Calculated properties

| Compound | Case | Method | Bader effective charge of tantalum in the ground state [e] | q_Bader(Ta) with the core hole (hole charge included) [e] |
|---|---|---|---|---|
| bare Ta(110) | surface Ta atom (bonded to 10 Ta, and to N of the adsorbate; 0.4 Å above the adsorbate-free surface's top heavy atom) beside intact adsorbed SiMe3(NHSiMe3), coverage 0.81 per nm² | r²SCAN on r²SCAN+rVV10 geometries | 0.19 | -0.49 |